First-principles data

With HSE, we obtain for Sb substituting for Ti in Li2Ag2TiS4 in I-42m (1 in 4) a lattice constant a of 6.002 Å, a lattice constant c of 10.95 Å, a mean distance from the doped site to its 4 nearest neighbours of 2.476 Å and a change in volume per atom of 2.532 %.
Calculations on the (100) surface of RbK2OsO4 in I-4m2 (15.8 Å film) with GGA-PBEsol yield a work function of 3.37 eV.
Calculations on a neutral O interstitial in YAuSi in Pnma (24-atom cell, from the pure elements) with r²SCAN (remark: doubtful: it includes the strain energy of another functional's geometry) yield a formation energy of -3.71 eV.
Calculations on the (110) surface of K5AuCl4 in C2/m (12.6 Å film) with r²SCAN yield an electron affinity of 1.35 eV.
Calculations on RuPdPtO₆ in P312, no. 149 with rVV10 yield a density of states within about 0.4 eV of the Fermi level of 0.430 states/eV per atom, a spin polarisation near the Fermi level of -71.68 %, a shear modulus (Hill average) of 40.20 GPa, a Young's modulus (Hill average) of 103.0 GPa, a highest zone-centre vibration of the computed cell of 551.4 cm⁻¹ and a largest spin moment on one atom of 1.188 μB.
Calculations on the (0 0 1) surface plane of Rh₂Pt₅ in C2/m, no. 12 (18.2 Å film) with OFR2 yield a density of states within about 0.2 eV of the Fermi level of 1.879 states/eV per atom.
With GGA-PBEsol, we obtain for Sr4SbBr5 in C2/m a lowest optical phonon at the zone centre (negative if imaginary) of 27.02 cm⁻¹.
Calculations on YLuSc₂O₆ in R3, no. 146 with HSE yield a calculated widest gap near the Fermi level of 6.291 eV and a calculated gap between filled and empty levels of 6.291 eV.
With LDA+U, we obtain for a (0001)-oriented slab of barium (about 14 Å thick, with Eu for the outermost Ba) a magnetic moment of 3.66 μB/atom.
Calculations on VPt₄S₃Se₇ in Cm, no. 8 with rVV10 yield a formation energy of -0.41 eV/atom.
With r²SCAN, we obtain for Mo on the vanadium site (Mo_V) in Ti₇V₃Si₆ in P6̄2m, no. 189 (1 in 6) (remark: doubtful) a net spin moment of the cell of 3.687 μB.
With GW (G₀W₀@r2SCAN), we obtain for Zn₄SSe₃ in Cm, no. 8 a calculated widest gap near the Fermi level of 2.570 eV and a calculated gap between filled and empty levels of 2.570 eV.